First-principles data

r2SCAN predicts that tetragonal InCuSiS4 in I-4 (+1% equibiaxial strain in (001)) has a length of lattice vector a of 5.652 angstrom, a lattice parameter c of 9.624 angstrom, a crystal density of 3.615 g/cm³, an avg. NN distance rNN of 2.210 angstrom, a smallest first-neighbour distance of copper of 2.306 angstrom and a largest Cu–ligand distance in the first coordination shell of 2.306 angstrom.
PBEsol predicts that triclinic ZrSc2Ba3S5O4 in P1 has a bulk modulus K of 59 GPa.